Calculated properties

Formula; Symmetry; Theory; States at the Fermi level [per eV per atom]
Sr2PtCu2; Immm; r2SCAN; 0.49
Ba2PdPt4In3; P-4m2; r2SCAN; 0.46
Pd2AuSe3; P-3m1; r2SCAN; 0.27
Ba2In3Bi4; Cmce; r²SCAN+rVV10; 0.43
Ti6In2Ge; P-62m; r2SCAN; 0.69
ScPtSi; P-62m; r2SCAN; 0.39
Ca4Au3Sn; R-3m; r2SCAN; 0.35
HfNi4Al; F-43m; r2SCAN; 0.61
Pt3Ge; I4/mcm; r2SCAN; 0.17
Ta3Te2; I4/mmm; r²SCAN+rVV10; 0.45
Mg2PdSn2; I4_1/amd; r2SCAN; 0.20
MnTa2S5; Cmcm; r²SCAN+rVV10; 0.18
CuNi3S8; R-3; r2SCAN; 0.18
Y2NiRh2Si3; Amm2; r2SCAN; 0.40
Ba3Cr2NbO9; P-3m1; r²SCAN+U; 0.10
CoRh6Pt2; C2/m; r2SCAN; 1.20